We ran r²SCAN on ordered CaS₀.₇₅Se₀.₂₅ [P4/mmm] (at 0.5 gigapascals) and found that its atomic volume is 24 A^3/atom.

When Al3 Ti4 [P6/mmm] (strained +4.5% in shear between [11̄00] and [0001]) is calculated with HISS, the density of states N(E) averaged over approximately E_F ± 0.2 eV is 0.365 states/eV per atom, the E(ε) − E(0) is 11.22 meV per atom and the shearing stress (τ) is 4.979 GPa.

We ran PBEsol on Bi1 In2 S1 [R3̄m] and found that its frequency of the lowest Γ-point optical mode (negative values denote imaginary frequencies) is 69.61 cm-1.

When V4I5Br3 [Cm] is calculated with HSE06+D3(BJ) (remark: not the ground state), the net spin moment is 1.0 Bohr magnetons per atom.

We ran r²SCAN on Ga4 Mg1 V2 [I4/mmm] and found that its intrinsic resistivity at 300 K is 27 μΩ cm.

When Ag1 K2 Na1 O2 [I4/mmm] is calculated with PET-OMat-S (machine-learned potential), the K_0 is 29 GPa.

When K4SeTe [R-3m] is calculated with MACE-MPA-0 (machine-learned potential), the G_H is 6.58 GPa, the VRH Young's modulus is 16.60 GPa, the elastic modulus C11 is 17.63 GPa, the elastic modulus C12 is 6.72 GPa, the elastic modulus C13 is 8.34 GPa and the elastic modulus C33 is 24.18 GPa.

When Bi2 F8 Hg1 [C2/m] is calculated with PBEsol, the E_form is -2.1 eV/atom.

We ran r²SCAN on Al2 Ga1 Sb3 [I4̄m2] (at 0.5 gigapascals) and found that its frequency of the lowest Γ-point optical mode (negative values denote imaginary frequencies) is 62.75 cm-1, its mean κ_lat (T = 300 K) is 41.14 W/(m K), its 300 K lattice thermal conductivity (LTC) transverse to the c axis is 43.28 W/(m K) and its mean phonon thermal conductivity κ_ph at 300 K, excluding phonon-isotope scattering is 42.07 W/(m K).

We ran HSE06 on Ba3 Ni1 O4 [R3̄c] (+2.4% axial strain along [112̄0] at fixed cross-section) and found that its maximum site-projected spin moment is 1.526 Bohr magnetons, its E(ε) − E(0) is 4.214 meV per atom and its longitudinal stress in uniaxial tension (+) or compression (−) is 2.900 GPa.

When Al5 In1 P6 [C222] is calculated with r²SCAN, the frequency of the lowest Γ-point optical mode (negative values denote imaginary frequencies) is 95.42 cm-1, the mean κ_lat (T = 300 K) is 33.21 W/(m K) and the mean phonon thermal conductivity κ_ph at 300 K, excluding phonon-isotope scattering is 33.28 W/(m K).

We ran WC on Ni1 Si1 [Imma] (lattice parameters set to NiAl values) and found that its density of states N(E) averaged over approximately E_F ± 0.2 eV is 0.595 states/eV per atom and its mean Fermi speed is 4.253 10⁵ m/s.

We ran optB88-vdW on YBiO2F2 [P-4m2] and found that its atomic volume is 14 A^3/atom.

We ran Hartree-Fock on Ba2 Ca2 Ge1 S8 Si1 [Pm] and found that its theoretical bandgap is 9.9 eV.

When Ba1 La1 Pt2 Zn2 [P3̄m1] is calculated with BLYP, the K_0 is 60 GPa.

We ran PBEsol on Pt10SiGe [P-1] (remark: without LO-TO splitting) and found that its maximum zone-center phonon frequency (no LO-TO splitting) is 376 cm-1.

We ran PBEsol on ZrZn [P4/mmm] (remark: doubtful) and found that its electron-phonon coupling constant λ is 0.107 and its electron mean free path at 300 K is 16.09 nm.

When Ag3 In2 [P3̄m1] is calculated with MACE-MPA-0 (machine-learned potential), the E_form is 0.0 eV/atom.

When Al1 Ga3 Ge2 O8 [P1] is calculated with MACE-MPA-0 (machine-learned potential), the K_0 is 50 GPa.

When Lu3C2 [P-3m1] (on the lattice of Y3C2) is calculated with MS-B86bl, the theoretical bandgap is 0.0 eV.

When HfNbSi2C4 [P3m1] is calculated with r²SCAN (remark: without LO-TO splitting), the maximum zone-center phonon frequency (no LO-TO splitting) is 817 cm-1.

When As1 Ga4 In2 N1 P4 [P1] is calculated with DD-RSH-CAM, the theoretical bandgap is 1.0 eV.

When SrLaPd2P2 [P-3m1] is calculated with PBEsol, the density of states N(E) averaged over approximately E_F ± 0.2 eV is 0.239 states/eV per atom, the G_H is 42.68 GPa, the VRH Young's modulus is 111.3 GPa, the elastic modulus C11 is 184.4 GPa, the elastic modulus C12 is 99.08 GPa and the elastic modulus C13 is 48.07 GPa.

We ran r²SCAN on Ge1 K2 Mg1 S2 Se2 [C2] and found that its E_form is -1.2 eV/atom.